First-principles data

## Ga2Cu2Te3S (C2, No. 5), substitutional Ti on the Cu site (Ti_Cu)
the study of a defect (r2SCAN+rVV10, against HSE06's band edges) results
defect's formation energy in mid-gap, under the growth that favours it: 2.45 eV